formula; symmetry; functional; result
orthorhombic GaInBa2O5; Imma; DFT-r2SCAN; conduction-band effective mass 0.29 m0
Na8ZrP4; Fd-3m; DFT-r2SCAN; volume 24.2 A^3/atom